Computed values

According to rev-vdW-DF2, the band of the symmetric C-H stretch of CH3 bonded to Si (3 modes per cell) at the reacting site after the step O-H* + SiMe3Cl → O-SiMe3* + HCl on amorphous SiO2 surface model (OH coverage = 4.1 nm⁻²) (simulation cell of 1.5 nm²) (remark: such values missed their lab check in r2SCAN+rVV10; one small patch, and a learned potential made the glass; the product may have lower forms) has a harmonic wavenumber (intensity-weighted mean) of 2919 cm-1.
According to RPBE at r2SCAN's lattice, a nitrogen–carbon defect pair (N_i–C_Si) in diamond cubic elemental silicon [Fd-3m, no. 227] (charge +1, Cs symmetry, local vibrational mode: the 2nd highest of 5) has a harmonic wavenumber (64-site cell, one k-point) of 747 cm-1.